MgZnSe2 (R3m), at 0.5 GPa by PBE0@PBE → calculated band gap 3.4 eV
ordered Hf0.25Zr0.75O2 (P-4m2) by HSE06@PBE → calculated band gap 6.2 eV
ordered In0.75Al0.25As (Pmmm) by GGA-PBEsol → calculated band gap 0.0 eV
SnSeTe, nanosheet, keeping the MoSeTe lattice by HSE → calculated band gap 0.0 eV
PdSi (palladium silicide) (Pm-3m), under 1.5 GPa pressure by r²SCAN → calculated band gap 0.0 eV; vs observed: PdSi (B31, Pnma) at ambient pressure: band gap = 0 eV (a metal, no gap)
Cu2FCl (P4/mmm), under 4 GPa pressure by GGA-PBE → calculated band gap 0.0 eV
ordered SnTe0.5S0.5 (P4/mmm) by HSE → calculated band gap 0.0 eV
HgCl2 (mercury chloride) (P42/nmc) by GW (G0W0@PBE) → calculated band gap 2.9 eV; vs observed: HgCl2 (Pnma): band gap = 4.4 eV